First-principles data

Ti2TeSe6, Po substituting for Te in a sheet, 1 in 5 / mBEEF / EA 5.37 eV
ZrTi2Pt3Si3 in P3m1, (11-20) slab, 8.4 Å slab / TM (remark: doubtful: it includes the strain energy of another functional's geometry) / E_surf 2.33 J/m2
Cu8Sb, thin film exposing the (110) face, ~11 Å thick / MS1 / calculated band gap Eg 0.00 eV
YZnSn in P63/mmc / MS-B86bl / N(E) within ~0.4 eV of EF 0.196 states/eV per atom
monoclinic disilver carbonate, substitutional Zn on the C site, 1 out of 6 / DFT (r2SCAN) / unit-cell edge length a 3.215 angstrom / length of lattice vector b 9.917 angstrom / length of lattice vector c 4.861 angstrom / ⟨d⟩ from the doped site to its 3 NNs 1.875 angstrom / ΔV/V (per-atom volumes) 2.963 %
Fe8Al in I4/mmm, substitutional Co on the Fe site (next to 1 Al and 13 Fe), 1 out of 24 / DFT (r2SCAN) / unit-cell edge length a 8.556 angstrom / length of lattice vector c 2.913 angstrom / ⟨d⟩ from the doped site to its 14 NNs 2.643 angstrom / ΔV/V (per-atom volumes) -0.295 %
SrCuZnGe2, thin film exposing the (100) face, roughly 9 angstroms thick, using the ordered phase's crystallographic axes, outermost zinc atoms replaced by indium / hybrid DFT (HSE06) / vacuum work function 3.82 eV
Cr4Fe5 in I4/mmm, V substituting for Cr, 1 in 12 / SOGGA11 (remark: doubtful) / cell spin magnetic moment 28.63 Bohr magnetons
KHI2 in I4/mcm, (100) slab, 11.8 Å slab / HSE12s / calculated band gap Eg 4.79 eV
Ti5AlSb2 in I4/mcm / DFT (r2SCAN) / N(E) within ~0.4 eV of EF 0.841 states/eV per atom
Ag12Zn3Sn in P4/mmm, neutral Zn-on-Ag antisite defect (site 5 of 5), 32-atom host supercell / SG4 / N(E) within ~0.4 eV of EF 0.285 states/eV per atom
VNi2Ru2Si3 in P-4m2 / PET-OMat-S (machine-learned potential) (remark: doubtful: the cell and its end members may not have kept one structure) / formation energy referenced to the P4/mmm phases of VRu4Si3 and VNi4Si3 53.80 meV/atom
Sc5GeTe4 in I4/m, (100) slab, 9.1 Å slab / hybrid DFT (HSE06) / vacuum work function 3.17 eV
Mg3V2O8 in R-3m, (0001) surface, 9.1 Å film / HSEsol / calculated band gap Eg 2.96 eV; vs experimental value: bulk Mg3V2O8 (Cmce): optical gap 3.85 eV (fundamental absorption boundary, optical absorption)
CoPtNi3Al3 in P4mm, neutral Al vacancy (site 1 of 3), 32-atom simulation cell, with respect to the elemental phases / optB88-vdW (remark: doubtful: it includes the strain energy of another functional's geometry) / defect formation enthalpy ΔHf 1.91 eV
Ni2InSn3 in P42/mcm / DFT (r2SCAN) / V/N 19.8 Å³ per atom